1. SiF3N(CH3)2* dissociation into N(CH3)2* and SiF3* on the Co/Si-terminated CoSi(100) surface: r2SCAN+rVV10//rev-vdW-DF2 (remark: not checked against measurements; the slab's lower magnetic state isn't used) reaction energy (each species adsorbed separately) -0.59 eV
2. bare C54-TiSi2(001), C atom (bonded to 3 H and N; one of 6 alike) of intact adsorbed HfCp(NMe2)3, coverage 0.64 per nm²: r2SCAN+rVV10 (remark: the thin slab distorts; the surface is metastable, as it has a lower form; partly dissociated, with a bond stretched by over 18%) shortest bond length C-H 1.08 Å, longest bond length C-H 1.10 Å, bond length C-N 1.45 Å, height above the adsorbate-free surface's top heavy atom 5.4 Å
3. amorphous InGaZnO4, O atom (bonded to 1 In, 1 Ga and 2 Zn; 2.85 Å from the defect) at interstitial H (charge -1; as a hydroxyl; nearest metals Zn at 2.4 Å, Zn at 2.5 Å, In at 2.6 Å, Zn at 3.0 Å and Ga at 3.4 Å): r2SCAN meta-GGA (remark: such values missed their lab check; a learned potential made the glass; metals trap two of the electrons, and in HSE06 such forms are almost never as stable as charge +1) quadrupole coupling C_Q of ¹⁷O -2.44 MHz, field-gradient asymmetry η 0.75
4. reaction NiCp(NO)* → Ni(Cp)* + NO* on Si-terminated NiSi2(111): rev-vdW-DF2 (remark: this method missed its lab check) activation barrier from the adsorbed reactant 0.45 eV, energy of the transition state relative to the gas-phase reactant -1.09 eV